First-principles data

| compound | symmetry | system | method | result |
|---|---|---|---|---|
| hexagonal TiCo7 | P-6m2 | under biaxial strain of +0.75% in the (0001) plane | PBEsol+DMFT | maximum PM-phase persistent d-shell moment 0.530 Bohr magnetons; highest instantaneous on-site magnetic moment of the d electrons 1.617 Bohr magnetons; quasiparticle mass enhancement 1.750 |
| trigonal MnCo3Ga2 | P-3m1 | P = 3 GPa | PBEsol+DMFT | maximum PM-phase persistent d-shell moment 3.334 Bohr magnetons; highest instantaneous on-site magnetic moment of the d electrons 3.534 Bohr magnetons |